First-principles data

Calculations on Al,Ti-codoped polar orthorhombic (Pca2_1) Hf₀.₅Zr₀.₅O₂ with Al on 6.25% and Ti on 3.12% of the cation sites and compensating vacancies on 1.56% of the O sites (no applied stress, one quasirandom Zr₁₅Hf₁₄Al₂TiO₆₃ supercell, single-domain homogeneous reversal, Pbcm-mediated, O crossing from one side of the cation planes to the other) with r²SCAN (remark: not checked against measurements) yield a barrier height for polarization switching of 153.7 meV per formula unit, an energy difference between the reversed and initial states at fixed dopant positions of 10.1 meV per formula unit and a Ps along c (ΔP/2) of 76.8 μC/cm2.
With RPBE, we obtain for N at the Ir(111)/β-Si₃N₄(0001) coincidence interface (solute coverage 1 atom per 1.60 nm², 25:3 coincidence cell, 30° rotation, Si₃N₄ strained 3.2% and 3.2%) (remark: not checked against measurements; an idealized interface, with no sites tried inside the Si3N4; may include a gain of the host's own) a segregation energy at the most stable site, relative to an interstitial site in bulk Ir (negative = favorable segregation) of -2.62 eV.
With LAK ΔSCF on r²SCAN geometries, we obtain for an O atom (neighbours Ga at 1.87 Å (which has 4 O), Ga at 1.93 Å (4 O), In at 2.13 Å (6 O); 1.46 Å from the defect) at an O vacancy (charge +2; the missing O was bonded to 1 In and 2 Ga; nearest metals Ga at 1.7 Å, In at 2.4 Å, Ga at 2.9 Å, Ga at 3.0 Å and In at 3.4 Å) in amorphous In-Ga-Zn oxide (In:Ga:Zn = 3:2:1) (remark: not checked against measurements; a learned potential made the glass; includes a lasting rearrangement of the glass; without the cell's charged background, about 0.2 eV higher per unit of positive charge) a ΔBE(O 1s) relative to the O mean in the defect-free film of 0.79 eV.
With LAK on r²SCAN geometries, we obtain for an O atom (bonded to 4 In; 3.55 Å from the defect) at interstitial H (charge +1; as a hydroxyl; nearest metals Ga at 2.3 Å, Zn at 2.3 Å, Zn at 2.7 Å, Ga at 2.8 Å and In at 3.0 Å) in low-density a-InGaZnO₄ (ρ = 5.53 g/cm³) (remark: such values missed their lab check; a learned potential made the glass; the sign means little, as η is near 1) a NQCC C_Q for ¹⁷O of 1.92 MHz.
Calculations on solid Fe(C15H19O)(C5H5) (C15H19O has SMILES c1c[cH-]c(OC2C3CC4CC(C3)CC2C4)c1) (P21/c molecular crystal with 4 formula units in the primitive unit cell) with PBE0-D4//rev-vdW-DF2 (remark: the same calculation in rev-vdW-DF2 missed its lab check on differences between like compounds) yield a sublimation energy at 0 K without ZPE of 113.4 kJ mol⁻¹, a sublimation enthalpy at 298 K from the static energy with a −2RT correction of 108.5 kJ mol⁻¹ and a static sublimation energy (D4 dispersion term only) of 129.3 kJ mol⁻¹.
With r²SCAN + harmonic transition-state theory, we obtain for Nᵢ migration in vanadium disilicide (VSi₂) (space group P6₂22, no. 180) (along the fastest axis, parallel to the (001) plane, NH₃ and H₂ partial pressures of 1 bar each, dilute-solution approximation, compound formation neglected) (remark: not checked against measurements) a base-10 logarithm of the permeability in atoms per meter per second at 100 °C of -20.4, a base-10 logarithm of the permeability in atoms per meter per second at 400 °C of -1.0 and a base-10 logarithm of the permeability in atoms per meter per second at 800 °C of 8.3.
With DD-RSH-CAM, we obtain for Ti on Zr's site in ZrO2 (space group Pca21) (remark: this charge state isn't settled) a nearest-neighbour Ti–O distance, charge state -4 of 2.16 Å and a displacement of Ti from the lattice site in charge state -4 of 0.08 Å.
With RPBE on r²SCAN geometries, we obtain for one impact of a neutral 50 eV Ar atom on bare (111) face of Cu (snapshot at maximum force on the projectile, 75° off normal, 0 K slab, initial line of flight 1.68 and 0.98 Å from two outermost-layer Cu atoms) (remark: not checked against measurements; one trajectory, not a mean) a potential energy change ΔE_pot from the resting slab and far-off projectile of 5.14 eV.
With r²SCAN+rVV10, we obtain for the band of the antisymmetric C-H stretch of CH2 bonded to two C (one mode per cell) at the reacting site before the step O-Ru(EtCp)* + N2H4 → O-Ru(NHNH2)* + EtCpH (earlier: Ru(EtCp)(dmpd) binds at O-H and loses dmpd as Hdmpd; dmpd = 2,4-dimethylpentadienyl) on α-cristobalite SiO2(101) with 4.9 single silanols per nm² (1.6 nm² cell) (remark: such values missed their lab check in r2SCAN+rVV10) a harmonic frequency ω of 3035 cm-1, a band position with Morse anharmonic correction of 2906 cm-1 and a harmonic frequency with H replaced by D of 2245 cm-1.
Calculations on the elementary step CH₂N* + * → HCN* + H* on Ni₂Al₃(101̄1) with Al termination with r²SCAN+rVV10//rev-vdW-DF2 (remark: the same calculation in rev-vdW-DF2 missed its lab check) yield a reaction barrier measured from the adsorbed reactant of 1.31 eV.
Calculations on an O atom (bonded to 3 Ga and 1 Zn; 3.06 Å from the defect) at interstitial H (charge +1; as a hydroxyl; nearest metals Zn at 2.5 Å, Ga at 2.6 Å, In at 2.6 Å, Ga at 2.8 Å and Ga at 2.8 Å) in amorphous In-Ga-Zn oxide (In:Ga:Zn = 1:4:1) with r²SCAN (remark: such values missed their lab check; a learned potential made the glass; includes a lasting rearrangement of the glass) yield a NQCC C_Q for ¹⁷O of -1.22 MHz and a quadrupole asymmetry parameter η of 0.12.
With r²SCAN+rVV10, we obtain for the band of the Y-O stretch of O bonded to Mo and Y (mixed with the Mo-Cl stretch of Cl bonded to Mo; one mode per cell) at the reacting site after the step O-H* + MoO2Cl2 → O-MoO2Cl* + HCl on hydroxylated cubic bixbyite Y₂O₃(111) at a bridging OH coverage of 3.1 per nm² (1.9 nm² supercell) (remark: such values missed their lab check in r2SCAN+rVV10; the product may have lower forms) a harmonic frequency ω of 345 cm-1 and a harmonic frequency with H replaced by D of 345 cm-1.
Calculations on the reaction Ni(iPr-dad)* → Ni(CH3CH(CH2)NCHCHNCH(CH3)CH3)* + H* on Al-terminated NiAl(100) (iPr-dad: 1,4-diisopropyl-1,4-diazabutadiene) with harmonic transition-state theory on optB88-vdW//rev-vdW-DF2 (remark: the same calculation in rev-vdW-DF2 missed its lab check on barriers) yield a log10(k1/s⁻¹), forward step, T = 200 °C of 0.4, a log10(k1/s⁻¹), forward step, T = 300 °C of 2.5, a log10(k1/s⁻¹), forward step, T = 400 °C of 4.0 and a log10 of the site-normalized backward rate constant in s⁻¹ at unit coverages, 300 °C of -5.0.
Calculations on palladium at the carbon position (Pd_C) in molybdenum monocarbide (MoC) (space group P6̄m2, no. 187) (rich limits from the elemental reference phases or the onset of spontaneous vacancy formation, neglecting secondary compound phases) with r²SCAN (remark: not checked against measurements) yield a solution energy of Pd under Mo-rich conditions, relative to bulk Pd of 6.47 eV and a solution energy of Pd under C-rich conditions, relative to bulk Pd of 6.90 eV.
Calculations on an O atom (bonded to 3 In and 1 Zn; 3.15 Å from the defect) at interstitial H (charge +1; as a hydroxyl; nearest metals Zn at 2.4 Å, In at 2.6 Å, In at 2.8 Å, In at 2.8 Å and In at 3.4 Å) in a-In-Zn-O (cation ratio In:Zn = 2:1) with HSE06 on r²SCAN geometries (remark: such values missed their lab check; a learned potential made the glass; includes a lasting rearrangement of the glass) yield a NQCC C_Q for ¹⁷O of -3.37 MHz.
Calculations on Cl bound to the Si vacancy in zirconium disilicide (ZrSi₂) (space group Cmcm, no. 63) (lowest-energy Si site, Cl coordinated by 10 Si and 4 Zr, vacancy formation energy included, Cl referenced to Cl₂ gas and Si to the pure element) with r²SCAN+rVV10 on rescaled r²SCAN geometries (remark: not checked against measurements) yield a solution energy without ZPE correction of 0.96 eV and a ΔE_sol (with r2SCAN ZPE correction) of 0.97 eV.